DFT results

- P63/mmc Mg (0001)/Pm-3m LaCd (111): r²SCAN+rVV10 work per unit area to separate the interface into two free surfaces 1.45 J/m^2, minimum atom–atom distance between film and substrate 2.91 Å, Φ(Mg) − Φ(LaCd) 0.329 eV
- P42/mnm RuO2 (110)/Fm-3m Na2Te (111): r²SCAN+rVV10 (remark: this method failed a lab check: work of separation) work per unit area to separate the interface into two free surfaces 0.606 J/m^2
- P4/nmm BiOCl(001) on I4/mmm PbF4(001): r²SCAN+rVV10 work per unit area to separate the interface into two free surfaces 0.154 J/m^2, minimum atom–atom distance between film and substrate 2.84 Å, interface dipole barrier -0.935 eV
- Fm-3m SrS (100)/R-3m CuGaO2 (01-12): r²SCAN+rVV10 work per unit area to separate the interface into two free surfaces 0.665 J/m^2, minimum atom–atom distance between film and substrate 2.53 Å, interface dipole barrier -0.972 eV
- I41/amd MoB (001)/F-43m TaRuSb (100): r²SCAN+rVV10 (remark: this method failed a lab check: work of separation) work per unit area to separate the interface into two free surfaces 2.96 J/m^2
- Fm-3m Rh (100)/P42/n Zr3Ge (110), coincidence cell 4: r²SCAN+rVV10 work per unit area to separate the interface into two free surfaces 5.82 J/m^2, minimum atom–atom distance between film and substrate 2.47 Å, Φ(Rh) − Φ(Zr3Ge) 1.43 eV
- Pnnm NiSb2 (110)/P21/c Ca3WO6 (10-1): r²SCAN+rVV10 (remark: this method failed a lab check: work of separation) work per unit area to separate the interface into two free surfaces 1.04 J/m^2
- P213 PtAl (100)/Fm-3m K2Te (111): r²SCAN+rVV10 (remark: this method failed a lab check: work of separation) work per unit area to separate the interface into two free surfaces 0.659 J/m^2
- Fm-3m CdO (100)/P42/nmc ZrO2 (001): r²SCAN+rVV10 work per unit area to separate the interface into two free surfaces 1.03 J/m^2, minimum atom–atom distance between film and substrate 2.07 Å, interface dipole barrier -1.89 eV
- I4mm Pb2ZrTiO6 (110) [perovskite (100)]/Ibam Ba2ZnAs2 (110): r²SCAN+rVV10 work per unit area to separate the interface into two free surfaces 0.872 J/m^2, minimum atom–atom distance between film and substrate 2.67 Å, interface dipole barrier 0.507 eV
- Fm-3m Al (111)/Pnma BaBr2 (001): r²SCAN+rVV10 (remark: this method failed a lab check: work of separation) work per unit area to separate the interface into two free surfaces 0.371 J/m^2
- P63/mmc WSe2 (0001)/R-3m Ba3V2O8 (0001): r²SCAN+rVV10 work per unit area to separate the interface into two free surfaces 0.329 J/m^2, minimum atom–atom distance between film and substrate 3.57 Å, interface dipole barrier 0.400 eV
- Fm-3m CaF2(110) on F-43m AlAs(110): r²SCAN+rVV10 work per unit area to separate the interface into two free surfaces 1.21 J/m^2, minimum atom–atom distance between film and substrate 1.80 Å, interface dipole barrier -2.63 eV
- Fm-3m Ca (100)/Fm-3m CaS (100), coincidence cell 2: r²SCAN+rVV10 (remark: this method failed a lab check: work of separation) work per unit area to separate the interface into two free surfaces 0.524 J/m^2
- C2/c Ta2O5 (100)/R-3 NaBiO3 (0001): r²SCAN+rVV10 work per unit area to separate the interface into two free surfaces 0.523 J/m^2, minimum atom–atom distance between film and substrate 2.22 Å, interface dipole barrier 2.23 eV
- P4/mbm RbAlF4 (001)/Cmcm NaAlF4 (010): r²SCAN+rVV10 work per unit area to separate the interface into two free surfaces 0.272 J/m^2, minimum atom–atom distance between film and substrate 2.39 Å, interface dipole barrier -0.921 eV